| crystal | symmetry | functional | formation energy [eV/atom] |
|---|---|---|---|
| V2Ni3Ru | Cmmm | r2SCAN meta-GGA | -0.2 |
| VMnPd3 | C2/c | r2SCAN meta-GGA | -0.4 |
| KAg2SbBr8 | P-1 | r2SCAN+rVV10 | -0.7 |
| VTe4I | P-1 | r2SCAN+rVV10 | -0.3 |
| K2TlCu2Cl6 | C2/m | r2SCAN+U+rVV10 | -1.3 |
| AgIrBr4 | C2/m | r2SCAN+rVV10 | -0.4 |
| C24H28B2CaN16O2 | P-1 | r2SCAN+rVV10 | -0.2 |
| PdAg2 | C2/m | r2SCAN meta-GGA | -0.1 |
| Zr3V2Ga6 | Pmmn | r2SCAN meta-GGA | -0.6 |
| LiBaCu2P2 | P-3m1 | r2SCAN meta-GGA | -0.7 |
| LiScNiPb | F-43m | r2SCAN meta-GGA | -0.4 |
| Ni5Ge2 | C2/c | r2SCAN meta-GGA | -0.1 |
| La4CoInSb | Cmcm | r2SCAN meta-GGA | -0.6 |
| Sc2ZrAuN | P4/mmm | r2SCAN meta-GGA | -1.2 |
| GaTiSe3 | Pnma | r2SCAN+rVV10 | -1.0 |
| RaRe2O6 | Cmmm | r2SCAN meta-GGA | -2.0 |
| double perovskite La2ZnMnO6 | - | r2SCAN+U | -2.9 |
| Fe5Ga2Al | I4/mmm | r2SCAN meta-GGA | -0.1 |
| BiPoI | P3m1 | r2SCAN+rVV10 | -0.4 |
| RTP (rubidium titanyl phosphate) | - | r2SCAN meta-GGA | -2.8 |
| Sc4NiCu3 | P4/mmm | r2SCAN meta-GGA | -0.3 |
| VNiPd | Pmmm | r2SCAN meta-GGA | -0.2 |
| Ag4Au7Ge | P-1 | r2SCAN meta-GGA | 0.0 |
| MgSi | Cmcm | r2SCAN meta-GGA | 0.0 |